Relaxed structures from a DFT study of the aqueous equilibrium [Ce(C4H4O6)(H2O)6]⁺ + H2O ⇌ [Ce(C4H4O6)(OH)(H2O)6] + H⁺; ligand, in any protonation state: L-tartrate

They can include metastable forms and fragments. Learned potentials proposed many of the starting structures.

A dissolved species (4 C, 1 Ce, 15 H and 12 O atoms, doublet), relaxed in B3LYP-D4 in a continuum of water:
32
pbc="F F F"
Ce 0.311 1.662 -0.402
O 0.388 -1.461 1.892
C -0.553 -2.167 1.425
O -1.674 -2.322 1.973
C -0.359 -2.892 0.072
O 0.87 -2.617 -0.561
C -1.566 -2.588 -0.862
O -2.746 -3.198 -0.392
C -1.715 -1.066 -1.063
O -2.834 -0.526 -0.954
O -0.628 -0.44 -1.315
H -0.386 -3.973 0.282
H -1.331 -3.023 -1.847
O 0.115 3.51 -1.663
O -2.254 1.993 -0.204
O 2.103 1.231 -2.231
O 2.147 0.024 0.51
O -0.3 1.185 2.124
O 1.91 3.203 0.964
H 2.733 0.423 1.17
H -0.092 0.224 2.222
H 2.842 0.688 -1.912
H 0.843 3.924 -2.146
H 2.607 2.777 1.488
H -2.56 2.108 0.709
H -2.788 -2.982 0.565
H 0.276 1.639 2.758
H 0.788 -1.717 -0.933
H -2.608 1.109 -0.494
H 1.599 -0.643 1.004
H 2.509 2.003 -2.655
H 2.355 3.913 0.474

A dissolved species (4 C, 1 Ce, 13 H and 11 O atoms, doublet), relaxed in B3LYP-D4 in a continuum of water:
29
pbc="F F F"
Ce 0.771 0.832 -0.56
O -1.628 0.981 0.02
C -2.219 0.521 1.054
O -3.444 0.56 1.261
C -1.306 -0.166 2.093
O 0.01 0.381 2.034
C -1.2 -1.698 1.841
O -2.436 -2.324 2.097
C -0.722 -1.992 0.407
O 0.447 -1.606 0.103
O -1.533 -2.529 -0.379
H -1.733 -0.03 3.097
H -0.439 -2.077 2.543
O 2.573 -0.023 -2.269
O 1.347 2.829 0.182
O 0.209 2.261 -2.671
O 2.943 0.15 0.748
O -0.58 -0.604 -2.466
H 2.892 -0.758 1.088
H 1.593 3.679 0.562
H -1.329 -0.117 -2.843
H 0.762 3.048 -2.794
H 2.201 -0.563 -2.984
H -2.777 -2.612 1.229
H 0.202 1.813 -3.531
H -0.983 -1.347 -1.975
H 3.276 -0.566 -1.879
H 0.01 1.252 2.461
H 3.094 0.702 1.531

A dissolved species (4 C, 1 Ce, 11 H and 10 O atoms, doublet), relaxed in B3LYP-D4 in a continuum of water:
26
pbc="F F F"
Ce -0.972 -0.167 -0.974
O 0.117 -2.074 0.158
C 1.036 -1.994 1.041
O 1.736 -2.942 1.44
C 1.309 -0.591 1.611
O 0.114 0.167 1.464
C 2.505 0.113 0.909
O 3.72 -0.418 1.386
C 2.467 0.058 -0.635
O 1.398 0.437 -1.212
O 3.501 -0.332 -1.21
H 1.574 -0.685 2.676
H 2.427 1.183 1.181
O -2.873 -0.605 0.745
O -1.018 2.429 -0.513
O -1.107 -1.408 -2.825
O -3.095 0.911 -2.076
H -1.385 -1.246 -3.736
H -0.412 2.719 0.188
H -3.649 1.498 -1.538
H -2.611 -0.51 1.675
H 4.239 -0.632 0.585
H -1.876 2.82 -0.284
H -3.712 0.283 -2.484
H 0.254 1.075 1.777
H -3.688 -0.087 0.651

A dissolved species (4 C, 1 Ce, 13 H and 11 O atoms, doublet), relaxed in B3LYP-D4 in a continuum of water:
29
pbc="F F F"
Ce 0.734 0.865 -0.564
O -1.666 0.923 0.004
C -2.245 0.456 1.041
O -3.473 0.454 1.242
C -1.314 -0.183 2.093
O -0.018 0.411 2.035
C -1.149 -1.712 1.858
O -2.358 -2.384 2.129
C -0.665 -2.007 0.426
O 0.485 -1.575 0.111
O -1.454 -2.594 -0.347
H -1.751 -0.052 3.094
H -0.37 -2.052 2.56
O 2.591 0.036 -2.227
O 1.224 2.897 0.145
O 0.198 2.199 -2.739
O 2.914 0.288 0.771
O -0.554 -0.652 -2.466
H 2.901 -0.619 1.119
H 1.431 3.77 0.494
H -1.322 -0.206 -2.855
H 0.725 3.002 -2.875
H 2.247 -0.509 -2.954
H -2.682 -2.712 1.268
H 0.232 1.724 -3.585
H -0.927 -1.405 -1.966
H 3.293 -0.497 -1.821
H -0.052 1.284 2.455
H 3.026 0.852 1.552

A dissolved species (4 C, 1 Ce, 11 H and 10 O atoms, doublet), relaxed in B3LYP-D4 in a continuum of water:
26
pbc="F F F"
Ce 0.717 -1.32 0.2
O 2.265 0.229 -0.902
C 1.975 1.458 -1.1
O 2.551 2.22 -1.893
C 0.764 1.995 -0.302
O 0.593 1.261 0.912
C -0.514 1.786 -1.117
O -0.596 0.404 -1.471
C -1.769 2.214 -0.317
O -2.608 1.299 -0.069
O -1.86 3.417 0.002
H 0.899 3.067 -0.1
H -0.457 2.406 -2.026
O -1.692 -0.995 1.158
O -0.671 -2.642 -1.524
O 1.166 -1.117 2.728
O 1.974 -3.111 0.273
H 0.534 -0.574 3.226
H -1.536 -2.274 -1.77
H 2.482 -3.928 0.321
H -2.315 -1.711 0.96
H 1.237 -1.948 3.224
H -1.532 0.153 -1.349
H -2.079 -0.185 0.739
H -0.832 -3.58 -1.338
H 1.305 1.478 1.535

A dissolved species (4 C, 1 Ce, 11 H and 10 O atoms, doublet), relaxed in B3LYP-D4 in a continuum of water:
26
pbc="F F F"
Ce 0.467 -0.994 0.355
O -2.308 3.586 0.787
C -1.47 2.657 0.852
O -0.354 2.731 1.46
C -1.779 1.341 0.088
O -1.392 0.201 0.786
C -1.013 1.392 -1.267
O 0.395 1.307 -0.998
C -1.379 0.148 -2.092
O -0.707 -0.906 -1.826
O -2.31 0.223 -2.913
H -2.861 1.346 -0.141
H -1.252 2.305 -1.831
O -0.445 -2.82 1.933
O 1.326 0.757 1.992
O 2.754 -0.634 -0.848
O 1.136 -3.308 -0.735
H 0.633 2.006 -0.362
H 0.16 -3.488 2.294
H -0.984 -2.524 2.684
H 2.221 1.106 1.86
H 0.696 1.522 1.819
H 3.542 -1.033 -0.447
H 2.993 0.291 -1.018
H 0.416 -3.955 -0.808
H 1.516 -3.256 -1.626

A dissolved species (4 C, 1 Ce, 9 H and 9 O atoms, doublet), relaxed in B3LYP-D4 in a continuum of water:
23
pbc="F F F"
Ce -1.265 -0.57 0.791
O -1.132 -1.985 -1.204
C 0.025 -2.019 -1.761
O 0.273 -2.545 -2.86
C 1.139 -1.287 -0.969
O 0.824 -1.256 0.388
C 1.214 0.162 -1.499
O -0.071 0.749 -1.261
C 2.314 0.959 -0.766
O 3.499 0.615 -0.962
O 1.924 1.915 -0.027
H 2.103 -1.786 -1.177
H 1.439 0.17 -2.578
O -2.88 1.232 -0.153
O -0.024 1.41 1.811
O -1.413 -1.697 3.087
H -2.512 1.765 -0.877
H 0.701 1.663 1.18
H -0.579 -1.98 3.497
H -1.912 -1.255 3.792
H -0.53 2.22 1.976
H -3.236 1.876 0.482
H 0.099 1.643 -0.909

A dissolved species (4 C, 1 Ce, 7 H and 8 O atoms, doublet), relaxed in B3LYP-D4 in a continuum of water:
20
pbc="F F F"
Ce -0.558 -1.511 -0.869
O -1.714 0.632 -0.822
C -1.087 1.609 -0.272
O -1.549 2.755 -0.125
C 0.325 1.257 0.252
O 0.836 0.158 -0.437
C 0.29 0.963 1.783
O 0.125 2.153 2.527
C -0.771 -0.075 2.201
O -0.855 -1.151 1.518
O -1.475 0.195 3.193
H 0.966 2.15 0.13
H 1.272 0.507 2.01
O 1.614 -2.912 -0.863
O -0.275 -1.192 -3.418
H -0.565 1.954 3.19
H 1.745 -3.564 -1.571
H 2.444 -2.41 -0.819
H -1.088 -1.045 -3.929
H 0.321 -0.471 -3.679

A dissolved species (4 C, 1 Ce, 13 H and 11 O atoms, doublet), relaxed in B3LYP-D4 in a continuum of water:
29
pbc="F F F"
Ce -0.838 -0.207 -0.071
O -0.504 0.015 2.373
C 0.47 0.779 2.705
O 0.923 0.897 3.86
C 1.119 1.558 1.53
O 0.208 1.739 0.496
C 2.314 0.719 1.021
O 1.782 -0.534 0.572
C 3.034 1.435 -0.14
O 2.974 0.871 -1.276
O 3.628 2.503 0.121
H 1.517 2.509 1.93
H 3.043 0.55 1.832
O -2.314 -1.266 -2.067
O -0.139 -2.718 -0.243
O -2.455 1.624 -0.964
O 0.506 0.188 -2.257
O -3.102 -1.063 0.942
H 2.203 -0.709 -0.291
H -1.924 -1.198 -2.953
H -2.532 -2.206 -1.963
H -0.168 -3.109 -1.131
H 0.753 -2.908 0.089
H -2.484 2.431 -0.426
H -3.383 1.382 -1.115
H 0.608 -0.571 -2.851
H 1.425 0.435 -1.974
H -3.604 -1.706 0.417
H -3.061 -1.438 1.836

A dissolved species (4 C, 1 Ce, 15 H and 12 O atoms, doublet), relaxed in B3LYP-D4 in a continuum of water:
32
pbc="F F F"
Ce 0.659 -0.099 0.541
O -1.047 1.305 1.737
C -2.132 1.557 1.114
O -2.88 2.53 1.326
C -2.486 0.587 -0.025
O -1.934 -0.684 0.349
C -1.797 1.077 -1.331
O -0.423 1.103 -1.14
C -2.252 0.157 -2.499
O -3.336 0.445 -3.066
O -1.529 -0.844 -2.791
H -3.577 0.523 -0.143
H -2.209 2.081 -1.552
O 1.837 2.243 0.812
O 0.273 -1.966 -1.207
O 2.036 0.57 -1.808
O 1.817 0.184 2.921
O 0.054 -2.154 2.069
O 2.873 -1.526 0.529
H -2.148 -1.35 -0.324
H 1.61 2.823 0.068
H 2.807 2.216 0.819
H -0.37 -1.528 -1.843
H 1.056 -2.188 -1.731
H 2.18 -0.205 -2.37
H 1.107 0.853 -1.991
H 1.513 -0.508 3.53
H 1.595 1.02 3.361
H -0.822 -2.511 1.855
H 0.659 -2.909 1.996
H 3.308 -1.611 -0.334
H 3.559 -1.192 1.127

A dissolved species (4 C, 1 Ce, 11 H and 10 O atoms, doublet), relaxed in B3LYP-D4 in a continuum of water:
26
pbc="F F F"
Ce -0.497 0.897 0.101
O -1.554 -1.335 -0.075
C -0.933 -2.306 0.486
O -1.292 -3.5 0.438
C 0.365 -1.911 1.232
O 0.332 -0.569 1.596
C 1.616 -2.203 0.345
O 1.894 -3.589 0.285
C 1.52 -1.622 -1.08
O 1.152 -0.411 -1.209
O 1.825 -2.381 -2.025
H 0.462 -2.577 2.111
H 2.449 -1.672 0.842
O 1.623 2.412 0.035
O -0.951 1.525 -2.406
O -3.069 1.383 0.285
O -0.843 2.694 1.969
H -1.381 3.478 1.777
H -1.247 2.429 -2.598
H -3.38 2.283 0.097
H 1.492 3.371 -0.04
H 2.033 -3.782 -0.663
H -0.211 1.363 -3.011
H -3.638 0.801 -0.243
H -0.042 3.034 2.399
H 2.275 2.188 -0.648

A dissolved species (4 C, 1 Ce, 15 H and 12 O atoms, doublet), relaxed in B3LYP-D4 in a continuum of water:
32
pbc="F F F"
Ce 0.732 -0.344 0.352
O -0.367 1.185 1.989
C -1.509 1.703 1.767
O -2.013 2.653 2.391
C -2.282 1.111 0.572
O -1.9 -0.264 0.482
C -1.871 1.864 -0.703
O -0.453 1.753 -0.838
C -2.584 1.318 -1.965
O -1.833 0.83 -2.86
O -3.828 1.41 -2.001
H -3.363 1.213 0.734
H -2.16 2.923 -0.59
O -0.134 -1.152 -2.007
O 2.341 0.724 -1.577
O 2.71 0.737 1.011
O -0.137 -2.839 0.34
O 2.936 -1.851 0.262
O 0.905 -1.4 2.743
H -2.451 -0.737 -0.162
H -0.283 1.598 -1.787
H -0.731 -0.458 -2.383
H 0.569 -1.272 -2.664
H 2.837 0.977 -0.76
H 2.896 0.069 -2.027
H 2.735 1.349 1.758
H -0.281 -3.053 -0.597
H 0.453 -3.532 0.675
H 3.371 -1.095 0.711
H 2.971 -2.585 0.895
H 1.583 -2.091 2.817
H 1.14 -0.746 3.421

A dissolved species (4 C, 1 Ce, 15 H and 12 O atoms, doublet), relaxed in B3LYP-D4 in a continuum of water:
32
pbc="F F F"
Ce 0.083 -1.647 0.644
O -1.055 0.493 1.137
C -0.664 1.684 1.333
O 0.321 2.004 2.044
C -1.416 2.806 0.593
O -2.751 2.457 0.289
C -0.656 3.199 -0.713
O 0.571 3.832 -0.436
C -0.451 1.95 -1.588
O 0.737 1.621 -1.834
O -1.49 1.329 -1.946
H -1.439 3.694 1.241
H -1.322 3.895 -1.251
O -1.183 -2.829 1.995
O 0.116 -3.82 -0.846
O 1.644 -0.858 -1.286
O 1.636 -0.317 2.237
O 2.191 -3.087 1.229
O -1.553 -1.276 -1.31
H -2.718 1.849 -0.476
H 1.261 3.23 -0.777
H -1.713 -3.418 2.543
H 0.338 -3.664 -1.777
H -0.737 -4.283 -0.867
H 1.331 0.041 -1.568
H 2.579 -0.749 -1.056
H 2.557 -0.211 1.954
H 1.239 0.6 2.249
H 3.016 -2.608 1.403
H 2.416 -3.75 0.557
H -1.365 -1.83 -2.083
H -1.523 -0.336 -1.634

A dissolved species (4 C, 1 Ce, 13 H and 11 O atoms, doublet), relaxed in B3LYP-D4 in a continuum of water:
29
pbc="F F F"
Ce -0.589 -0.774 -0.305
O 0.189 -0.391 2.029
C 0.462 0.812 2.372
O 0.901 1.148 3.491
C 0.242 1.876 1.271
O -0.712 1.444 0.357
C 1.59 2.194 0.551
O 2.428 2.995 1.361
C 2.355 0.941 0.081
O 1.711 0.061 -0.576
O 3.568 0.872 0.368
H -0.058 2.818 1.768
H 1.306 2.749 -0.362
O -0.925 1.131 -2.236
O 0.374 -1.928 -2.486
O -2.688 -1.461 -1.739
O -2.444 -1.724 1.287
O 0.497 -3.02 0.452
H 0.987 -2.965 1.288
H -3.445 -1.825 -1.254
H -0.861 1.674 -1.411
H 3.302 2.557 1.34
H -2.183 -1.583 2.211
H -0.171 -1.821 -3.282
H -1.825 1.267 -2.569
H 1.122 -3.401 -0.185
H -3.32 -1.314 1.207
H -3.058 -0.759 -2.297
H 1.244 -1.573 -2.729

A dissolved species (4 C, 1 Ce, 13 H and 11 O atoms, doublet), relaxed in B3LYP-D4 in a continuum of water:
29
pbc="F F F"
Ce 0.553 1.648 -0.461
O -1.84 0.549 -0.629
C -1.698 0.099 0.542
O -0.928 0.659 1.38
C -2.372 -1.223 0.93
O -3.085 -1.12 2.147
C -1.299 -2.338 1.018
O -0.58 -2.441 -0.201
C -0.32 -2.12 2.194
O 0.91 -2.146 1.91
O -0.817 -1.961 3.337
H -3.086 -1.487 0.136
H -1.837 -3.281 1.223
O 0.765 3.655 0.378
O -0.44 2.702 -2.595
O 2.871 1.88 -1.602
O 2.09 0.132 0.933
O 0.594 -0.519 -1.965
H -2.44 -1.309 2.868
H 0.35 -2.563 0.084
H 0.854 4.562 0.69
H -0.604 2.088 -3.329
H 0.041 3.449 -2.987
H 3.094 2.756 -1.957
H 3.065 1.256 -2.32
H 2.937 -0.127 0.538
H 1.681 -0.702 1.273
H 0.077 -1.173 -1.445
H 1.465 -0.926 -2.092

A dissolved species (4 C, 1 Ce, 13 H and 11 O atoms, doublet), relaxed in B3LYP-D4 in a continuum of water:
29
pbc="F F F"
Ce -0.624 -0.771 -0.343
O 0.15 -0.458 1.99
C 0.492 0.724 2.347
O 0.965 1.019 3.463
C 0.311 1.816 1.266
O -0.663 1.439 0.348
C 1.666 2.097 0.544
O 2.536 2.852 1.364
C 2.385 0.829 0.041
O 1.703 -0.026 -0.612
O 3.602 0.726 0.297
H 0.049 2.759 1.783
H 1.396 2.68 -0.357
O -0.704 1.258 -2.274
O -0.227 -1.847 -2.716
O -3.099 -0.645 -1.232
O -2.178 -2.242 1.205
O 0.638 -3.035 0.076
H 0.616 -3.326 1.001
H -3.812 -0.626 -0.574
H -0.674 1.724 -1.4
H 3.399 2.398 1.312
H -2.007 -2.041 2.139
H 0.035 -1.203 -3.393
H -1.564 1.484 -2.658
H 1.582 -2.976 -0.144
H -3.14 -2.165 1.101
H -3.28 0.104 -1.821
H 0.448 -2.543 -2.755

A dissolved species (4 C, 1 Ce, 15 H and 12 O atoms, doublet), relaxed in B3LYP-D4 in a continuum of water:
32
pbc="F F F"
Ce -0.641 -0.307 -0.031
O 0.011 1.449 -1.774
C 1.273 1.577 -1.927
O 1.829 2.488 -2.575
C 2.128 0.514 -1.192
O 1.405 -0.657 -0.996
C 2.522 1.113 0.179
O 1.303 1.342 0.896
C 3.436 0.151 0.963
O 4.573 -0.073 0.494
O 2.963 -0.331 2.038
H 3.056 0.36 -1.774
H 3.062 2.065 0.043
O -0.789 -2.886 -0.564
O 0.571 -1.631 1.871
O -3.041 -1.248 0.701
O -1.325 0.791 2.296
O -2.238 1.875 -0.285
O -1.925 -0.718 -2.292
H 1.454 1.009 1.801
H -0.82 -3.05 -1.52
H -0.003 -3.362 -0.253
H 0.139 -1.607 2.739
H 1.446 -1.181 1.996
H -3.749 -0.59 0.783
H -3.407 -1.943 0.132
H -2.006 1.452 2.092
H -1.747 0.177 2.917
H -1.712 2.24 -1.02
H -3.118 1.711 -0.659
H -1.761 0.057 -2.854
H -2.891 -0.783 -2.225

A dissolved species (4 C, 1 Ce, 13 H and 11 O atoms, doublet), relaxed in B3LYP-D4 in a continuum of water:
29
pbc="F F F"
Ce 0.562 0.646 -0.212
O 1.952 -1.38 0.176
C 1.328 -2.488 0.02
O 1.779 -3.61 0.324
C -0.107 -2.355 -0.553
O -0.231 -1.194 -1.308
C -1.08 -2.294 0.647
O -0.726 -1.136 1.413
C -2.542 -2.188 0.166
O -3.15 -1.108 0.439
O -3.022 -3.169 -0.442
H -0.332 -3.272 -1.127
H -0.985 -3.2 1.269
O -1.954 1.222 -0.355
O 0.459 1.476 2.281
O 0.871 1.341 -2.68
O 0.502 3.322 -0.301
O 3.041 1.48 0.049
H 0.316 0.749 2.908
H -0.245 3.693 -0.796
H -2.455 0.417 -0.063
H 0.365 0.834 -3.334
H 3.717 0.796 -0.083
H -1.567 -0.682 1.614
H 0.745 2.273 -2.919
H 1.257 1.929 2.597
H -2.26 1.945 0.213
H 0.447 3.733 0.576
H 3.314 2.22 -0.517

A dissolved species (4 C, 1 Ce, 11 H and 10 O atoms, doublet), relaxed in B3LYP-D4 in a continuum of water:
26
pbc="F F F"
Ce 0.661 -0.28 0.666
O -1.612 -1.3 0.545
C -2.307 -0.867 -0.434
O -3.555 -0.927 -0.511
C -1.531 -0.149 -1.563
O -0.159 -0.312 -1.443
C -1.962 1.351 -1.55
O -3.281 1.504 -2.044
C -1.773 2.049 -0.177
O -0.774 1.677 0.533
O -2.567 2.944 0.161
H -1.91 -0.549 -2.524
H -1.29 1.875 -2.25
O 0.716 -2.427 2.179
O 2.726 -1.671 -0.124
O 2.039 0.494 2.81
O 2.348 1.492 -0.266
H 0.142 -3.158 1.898
H 2.749 -0.093 3.116
H 2.596 -2.632 -0.172
H 2.18 1.753 -1.186
H 3.289 1.259 -0.235
H -3.834 0.846 -1.582
H 1.575 -2.836 2.366
H 2.441 1.377 2.774
H 3.094 -1.42 -0.986

A dissolved species (4 C, 1 Ce, 11 H and 10 O atoms, doublet), relaxed in B3LYP-D4 in a continuum of water:
26
pbc="F F F"
Ce 0.572 -0.666 -1.027
O -1.551 0.545 -0.51
C -1.708 1.357 0.461
O -2.794 1.831 0.841
C -0.436 1.729 1.244
O 0.674 1.554 0.365
C -0.264 0.869 2.527
O -1.131 1.334 3.536
C -0.464 -0.646 2.301
O -1.247 -1.232 3.075
O 0.195 -1.192 1.362
H -0.505 2.78 1.563
H 0.789 1.002 2.842
O 0.565 -1.618 -3.474
O -0.51 -3.02 -1.026
O 2.755 -0.833 -0.653
O 0.905 1.292 -2.738
H 1.502 1.77 0.824
H -1.598 0.538 3.86
H 1.185 -1.194 -4.088
H 0.733 -2.57 -3.559
H -1.151 -3.208 -1.73
H -0.967 -3.232 -0.196
H 3.396 -0.61 0.034
H 0.742 2.156 -2.326
H 0.314 1.264 -3.507

A dissolved species (4 C, 1 Ce, 11 H and 10 O atoms, doublet), relaxed in B3LYP-D4 in a continuum of water:
26
pbc="F F F"
Ce 0.521 -0.693 -1.009
O -1.535 0.632 -0.516
C -1.656 1.447 0.457
O -2.717 1.982 0.826
C -0.374 1.74 1.256
O 0.732 1.505 0.387
C -0.266 0.863 2.534
O -1.11 1.374 3.54
C -0.557 -0.636 2.298
O -1.379 -1.177 3.064
O 0.071 -1.217 1.358
H -0.383 2.791 1.582
H 0.791 0.927 2.858
O 0.552 -1.646 -3.466
O -0.415 -3.142 -1.036
O 2.714 -0.756 -0.649
O 0.835 1.249 -2.734
H 1.568 1.653 0.86
H -1.621 0.604 3.862
H 1.197 -1.243 -4.069
H 0.69 -2.603 -3.55
H -0.983 -3.401 -1.779
H -0.922 -3.357 -0.237
H 3.307 -0.271 -0.058
H 0.74 2.118 -2.311
H 0.197 1.255 -3.466

A dissolved species with 12 outer waters (4 C, 1 Ce, 39 H and 24 O atoms, doublet), relaxed in B3LYP-D4 in a continuum of water:
68
pbc="F F F"
Ce -0.356 -0.862 2.096
O -0.695 1.629 2.173
C 0.085 2.585 1.917
O 1.325 2.592 2.172
C -0.459 3.808 1.159
O -1.862 3.9 1.175
C 0.095 3.769 -0.303
O 1.483 3.985 -0.357
C -0.353 2.462 -0.983
O 0.509 1.681 -1.46
O -1.601 2.235 -0.969
H -0.052 4.713 1.632
H -0.39 4.598 -0.842
O -1.653 -1.261 3.824
O -1.3 -3.063 0.994
O 1.156 -0.653 -0.034
O 1.708 0.164 3.263
O 1.403 -2.667 2.564
O -1.926 -0.252 0.088
H -2.195 3.26 0.512
H 1.916 3.397 0.287
H -2.222 -1.485 4.568
H -1.068 -2.965 0.042
H -2.287 -3.181 1.033
H 0.933 0.169 -0.521
H 2.139 -0.729 -0.091
H 2.542 -0.257 2.955
H 1.711 1.091 2.909
H 2.331 -2.396 2.391
H 1.265 -3.568 2.192
H -1.761 -0.859 -0.651
H -1.834 0.653 -0.302
O -0.153 -0.26 -3.308
H 0.037 0.428 -2.624
H -0.241 -1.09 -2.791
O -0.244 -2.457 -1.508
H 0.396 -1.905 -0.992
H 0.27 -3.199 -1.862
O 0.463 -5.068 1.621
H -0.284 -4.479 1.352
H 0.814 -5.425 0.792
O -2.724 0.89 -3.172
H -1.916 0.379 -3.4
H -2.426 1.407 -2.391
O 3.223 1.438 -2.061
H 3.035 0.915 -2.876
H 2.328 1.701 -1.752
O 2.73 4.904 2.747
H 2.678 5.467 1.96
H 2.207 4.104 2.508
O 3.875 -0.602 -0.421
H 4.176 -1.31 -1.011
H 3.726 0.191 -1.008
O -4.649 -0.853 0.206
H -3.719 -0.543 0.275
H -4.809 -0.846 -0.769
O -3.988 -3.319 1.147
H -4.32 -2.463 0.766
H -4.336 -4.01 0.565
O -4.863 -0.703 -2.556
H -4.706 -1.561 -2.979
H -4.071 -0.153 -2.789
O 2.473 -0.19 -4.191
H 2.503 0.196 -5.08
H 1.511 -0.255 -3.971
O 3.795 -1.322 2.223
H 4.666 -1.472 2.62
H 3.955 -1.025 1.298

A dissolved species with 12 outer waters (4 C, 1 Ce, 39 H and 24 O atoms, doublet), relaxed in B3LYP-D4 in a continuum of water:
68
pbc="F F F"
Ce -0.674 -0.62 0.415
O -1.634 1.659 0.443
C -1.268 2.8 0.852
O -0.765 3.017 1.984
C -1.461 3.982 -0.123
O -2.781 4.001 -0.637
C -0.444 3.96 -1.294
O 0.885 4.1 -0.833
C -0.575 2.705 -2.177
O 0.496 2.093 -2.446
O -1.725 2.386 -2.579
H -1.308 4.915 0.436
H -0.71 4.819 -1.937
O -2.09 -1.416 2.014
O -0.64 -2.788 -1.065
O 1.374 -0.121 -1.044
O 0.636 0.691 2.21
O 1.106 -2.241 1.407
O -2.114 -0.193 -1.724
H -2.804 3.346 -1.368
H 1.391 3.379 -1.259
H -1.767 -2.15 2.559
H -0.829 -2.595 -2.01
H -1.322 -3.436 -0.748
H 1.176 0.706 -1.532
H 2.253 0 -0.612
H 1.536 1.045 2.03
H 0.095 1.51 2.327
H 1.856 -1.896 1.947
H 1.526 -2.786 0.698
H -1.84 -0.784 -2.466
H -2.021 0.727 -2.072
O -2.44 -4.414 0.105
H -3.198 -3.801 0.329
H -2.831 -5.205 -0.295
O 1.896 -3.716 -0.757
H 0.961 -3.508 -1.002
H 1.908 -4.669 -0.583
O 3.728 0.165 0.308
H 3.566 1.006 0.811
H 4.56 0.289 -0.171
O 3.697 0.888 4.336
H 3.645 0.051 3.816
H 4.615 0.939 4.641
O -4.756 -0.731 -1.18
H -5.148 -1.1 -1.985
H -3.823 -0.516 -1.425
O 0.567 0.168 -4.406
H 0.484 0.882 -3.724
H 0.307 0.584 -5.242
O 1.587 4.465 1.837
H 0.729 4.067 2.104
H 1.476 4.486 0.862
O 3.401 -1.284 2.619
H 4.018 -2.02 2.752
H 3.674 -0.858 1.769
O -1.055 -1.839 -3.619
H -0.45 -1.143 -3.995
H -1.598 -2.163 -4.353
O 3.045 2.136 1.961
H 3.325 1.914 2.877
H 2.596 3.017 1.974
O -4.209 -2.558 0.865
H -4.464 -1.961 0.125
H -3.455 -2.079 1.324
O -0.633 -4.317 2.313
H -0.024 -3.596 2.052
H -1.257 -4.397 1.562

A dissolved species with 12 outer waters (4 C, 1 Ce, 35 H and 22 O atoms, doublet), relaxed in B3LYP-D4 in a continuum of water:
62
pbc="F F F"
Ce 0.371 0.086 0.138
O -1.526 1.348 1.22
C -1.405 2.195 2.166
O -2.34 2.829 2.692
C 0.024 2.379 2.702
O 0.91 2.163 1.618
C 0.314 1.4 3.881
O -0.382 1.815 5.035
C -0.025 -0.061 3.536
O -0.856 -0.642 4.272
O 0.544 -0.573 2.527
H 0.133 3.4 3.1
H 1.402 1.449 4.062
O 0.588 -1.113 -2.212
O -1.21 -1.935 0.283
O 2.687 -0.121 0.137
O 0.072 1.995 -1.485
H 1.864 2.095 1.903
H -0.954 1.063 5.284
H 1.491 -0.817 -2.491
H 0.676 -2.062 -1.965
H -2.018 -1.799 -0.287
H -1.541 -2.17 1.191
H 2.964 -1.054 0.239
H -0.842 2.011 -1.875
H 0.693 2.018 -2.256
O 1.856 2.008 -3.571
H 1.414 1.747 -4.393
H 2.393 1.222 -3.308
O 3.264 -2.985 -0.109
H 3.736 -2.877 -0.959
H 2.35 -3.233 -0.364
O -4.926 2.682 1.738
H -5.174 3.592 1.518
H -4 2.746 2.083
O 3.475 1.577 1.971
H 3.282 0.89 1.254
H 4.105 2.198 1.577
O -3.755 1.111 -0.259
H -4.406 1.632 0.258
H -2.941 1.171 0.306
O -3.332 -1.429 -1.297
H -2.87 -1.206 -2.136
H -3.622 -0.561 -0.935
O -1.775 -0.665 -3.482
H -0.864 -0.841 -3.138
H -1.807 -1.037 -4.375
O -2.425 1.883 -2.564
H -2.277 1.013 -2.997
H -2.994 1.678 -1.786
O -2.121 -2.549 2.764
H -1.643 -1.931 3.373
H -1.846 -3.437 3.037
O 3.131 -0.131 -2.484
H 3.718 -0.9 -2.641
H 3.044 -0.06 -1.484
O 0.625 -3.538 -0.919
H 0.295 -4.401 -1.211
H -0.11 -3.114 -0.409
O 4.604 -2.513 -2.601
H 4.391 -3.139 -3.312
H 5.573 -2.502 -2.561

A dissolved species with 12 outer waters (4 C, 1 Ce, 35 H and 22 O atoms, doublet), relaxed in B3LYP-D4 in a continuum of water:
62
pbc="F F F"
Ce 0.536 -0.113 -0.306
O -1.587 0.872 0.56
C -1.698 1.722 1.504
O -2.768 2.218 1.902
C -0.376 2.107 2.193
O 0.64 2.028 1.21
C -0.067 1.18 3.402
O -0.967 1.452 4.458
C -0.087 -0.32 3.056
O -0.828 -1.05 3.755
O 0.64 -0.715 2.099
H -0.463 3.131 2.587
H 0.963 1.421 3.721
O 0.517 -1.152 -2.677
O -0.686 -2.398 -0.137
O 2.846 -0.029 -0.21
O 0.464 1.986 -1.759
H 1.561 2.048 1.592
H -1.372 0.591 4.689
H 1.146 -0.724 -3.314
H 0.822 -2.078 -2.554
H -1.554 -2.428 -0.622
H -0.881 -2.743 0.774
H 3.215 -0.934 -0.153
H 0.019 2.742 -1.35
H 0.201 1.985 -2.719
O 3.595 -2.828 -0.264
H 3.576 -3.227 0.619
H 2.783 -3.166 -0.709
O -5.083 1.703 0.447
H -5.433 2.573 0.203
H -4.265 1.895 0.969
O 3.789 1.145 -2.378
H 4.724 0.905 -2.459
H 3.464 0.682 -1.54
O 3.211 1.665 1.79
H 3.183 0.996 1.037
H 3.815 2.363 1.495
O -0.152 1.791 -4.37
H -0.862 1.118 -4.235
H 0.66 1.263 -4.535
O -3.099 -2.413 -1.362
H -3.321 -1.448 -1.367
H -3.026 -2.655 -2.298
O 1.27 -3.581 -1.585
H 1.103 -4.493 -1.869
H 0.516 -3.331 -0.993
O -3.42 0.3 -1.328
H -4.211 0.743 -0.954
H -2.731 0.511 -0.647
O -1.313 -3.338 2.338
H -1.109 -2.566 2.925
H -0.717 -4.044 2.631
O 2.167 0.238 -4.313
H 2.841 0.577 -3.659
H 2.665 -0.208 -5.014
O 0.243 2.692 6.626
H -0.189 2.22 5.878
H 0.689 1.994 7.129
O -1.933 -0.226 -3.691
H -1.169 -0.69 -3.286
H -2.497 0.04 -2.934
